Calculated properties

| Compound | Case | Functional | Remark | Result |
|---|---|---|---|---|
| amorphous HfO2 with 6.7 OH groups/nm² | C atom (bonded to N and 2 C; one of 2 alike) of intact adsorbed benzotriazole, coverage 0.84 × 10¹⁴ cm⁻² | HSE06 ΔSCF on r²SCAN+rVV10 geometries | not checked against measurements; one small patch, and a learned potential made the glass | core-level C 1s binding-energy shift (relative to C bonded to N and 2 C in gaseous benzotriazole, 1.38, 1.40 and 1.41 Å from its heavy neighbours) -0.51 eV |
| OH-terminated α-cristobalite SiO2(101) bearing 4.9 single Si–OH groups per square nanometer | C atom (in C2H6GaO3; bonded to 3 H and Ga) of the adsorbed product of the step O-GaMe2* + O3 → O-GaMe(CH2-OOOH)* (earlier: GaMe3 binds at O-H and loses Me as CH4), coverage 0.61 × 10¹⁴ cm⁻² | PBEsol ΔSCF on r²SCAN+rVV10 geometries | not checked against measurements; the product may have lower forms | ΔEB(C 1s) relative to gas-phase TMGa (C bound to 3 H and Ga) -0.18 eV |
| Ru(0001) with a quarter monolayer of atomic oxygen adsorbed at hcp hollows in a (2×2) arrangement | C atom (bonded to H, 2 C and Zr; one of 5 alike) of intact adsorbed ZrCp(NMe2)3, coverage 0.99 × 10¹⁴ cm⁻² | r²SCAN ΔSCF on r²SCAN+rVV10 geometries | not checked against measurements | core-level C 1s binding-energy shift (relative to C bonded to H, 2 C and Zr in gaseous ZrCp(NMe2)3, after adding the adsorbate-free surface's work function) 0.00 eV; initial-state part of the C 1s shift (relative to C bonded to H, 2 C and Zr in gaseous ZrCp(NMe2)3, after adding the adsorbate-free surface's work function) 1.55 eV; final-state (screening) part of the C 1s shift (relative to C bonded to H, 2 C and Zr in gaseous ZrCp(NMe2)3, after adding the adsorbate-free surface's work function) -1.55 eV |
| bare Mo(110) | C atom (in C3H7Si; bonded to 2 H, C and Si) of reacted Si(nPr)Cl3 (split into C3H7Si (on Mo) and 3 × Cl (on Mo)), coverage 0.89 per nm² | r²SCAN ΔSCF on r²SCAN+rVV10 geometries | not checked against measurements; other products may be lower | core-level C 1s binding-energy shift (relative to C bonded to 2 H, C and Si in gaseous Si(nPr)Cl3, after adding the adsorbate-free surface's work function) -2.16 eV; initial-state part of the C 1s shift (relative to C bonded to 2 H, C and Si in gaseous Si(nPr)Cl3, after adding the adsorbate-free surface's work function) -0.05 eV; final-state (screening) part of the C 1s shift (relative to C bonded to 2 H, C and Si in gaseous Si(nPr)Cl3, after adding the adsorbate-free surface's work function) -2.11 eV |
| Si(100)-(2×1), with one H on each dimer atom | C atom (in C9H24HfN3; bonded to 3 H and C; one of 3 alike) of the adsorbed product of the step Si-H* + Hf(NEtMe)4 → Si-Hf(NEtMe)3* + HNEtMe, coverage 0.85 per nm² | HSE06 ΔSCF on r²SCAN+rVV10 geometries | not checked against measurements; the product may have lower forms | C 1s binding energy shift relative to C bonded to 3 H and one C in gas-phase Hf(NEtMe)4 -0.03 eV |